Calculated properties

[SG4] PtNi2CuAl4 (space group P4mm), (110) surface, 4.1 Å film (remark: doubtful: it includes the strain energy of another functional's geometry): E_surf = 1.62 J m⁻²
[r²SCAN] zinc-blende MgSe (space group F-43m), Si substituting for Mg, 12.5% Si: theoretical width of the largest electronic gap close to EF = 1.060 eV, theoretical HOMO-LUMO energy gap ΔEHL = 1.060 eV; vs lab value: undoped MgSe (zinc blende, F-43m): band gap 4.05 eV (300 K)
[r²SCAN] Zr4Sb2AsP (space group P-3m1), (11-20) surface, 9.6 Å film: work function Φ = 3.97 eV
[HISS] CoWZrSi2 (space group I-4m2), (100)-oriented surface, slab thickness = 5.6 Å: total magnetic moment per atom = 0.49 Bohr magnetons per atom